| Compound | Space group | System | Theory | Result | measured |
|---|---|---|---|---|---|
| Ba2CdWO6 | I4/m | - | DFT (PBEsol) | orientationally averaged refractive index in the long-wavelength limit 2.215; extraordinary minus ordinary refractive index 0.013 | - |
| ZnSiN2 | I-42d | +1.2% biaxial strain in the (001) plane | DFT (PBEsol) | orientationally averaged refractive index in the long-wavelength limit 2.292; extraordinary minus ordinary refractive index -0.038 | ZnSiN2 (Pna21): refractive index 2.205 (film, at 676.4 nm, along c, TE max guided mode, assumed to be n_z) |
| TiSiN2O | Cc, no. 9 | - | DFT (PBEsol) | orientationally averaged refractive index in the long-wavelength limit 2.197 | - |
| CaAl2B2O7 | R32 | - | DFT (PBEsol) | orientationally averaged refractive index in the long-wavelength limit 1.589; extraordinary minus ordinary refractive index -0.078 | - |
| BeOsGe | I4mm | - | DFT (PBEsol) | orientationally averaged refractive index in the long-wavelength limit 4.248 | - |
| TlLiZn3O4 | Cm | on the lattice of TlLiCd3O4 | r²SCAN+D4 | orientationally averaged refractive index in the long-wavelength limit 2.169 | - |
| HfGeSi2O8 | Immm | - | DFT (PBEsol) | orientationally averaged refractive index in the long-wavelength limit 2.053 | - |
| SrKSCl | R3m, no. 160 | - | DFT (PBEsol) | orientationally averaged refractive index in the long-wavelength limit 1.831; extraordinary minus ordinary refractive index -0.093 | - |
| Al2InP2As | Cm, no. 8 | - | DFT (PBEsol) | orientationally averaged refractive index in the long-wavelength limit 3.099 | - |
| ordered Mg0.5Zn0.5Se | R3m, no. 160 | - | DFT (PBEsol) | orientationally averaged refractive index in the long-wavelength limit 2.451 | - |
| ZnCd2Mg3S6 | P-4m2, no. 115 | - | DFT (PBEsol) | orientationally averaged refractive index in the long-wavelength limit 2.251; extraordinary minus ordinary refractive index -0.020 | - |
| LuLiSeTe | P3m1, no. 156 | - | DFT (PBEsol) | orientationally averaged refractive index in the long-wavelength limit 2.612; extraordinary minus ordinary refractive index -0.496 | - |